Calculated properties

| Crystal | Theory | Remark | Log10 of the forward rate constant in s⁻¹ (200 °C) | Log10 of the forward rate constant in s⁻¹ (300 °C) | Log10 of the forward rate constant in s⁻¹ (400 °C) | Log10 of the backward rate constant in s⁻¹ (300 °C, per site at unit coverages) |
|---|---|---|---|---|---|---|
| decomposition step of surface-bound cyclic CCHCHCHCHCH to cyclic CCCHCHCHCH plus adsorbed H on Ru(0001) | harmonic transition-state theory on rev-vdW-DF2 | this method missed its lab check on barriers | 3.1 | 5.0 | 6.4 | 7.2 |
| *CH2CHCH2 → *CH2CCH2 + *H over Mo(321) | harmonic transition-state theory on rev-vdW-DF2 | this method missed its lab check on barriers | 5.3 | 6.6 | 7.5 | 4.1 |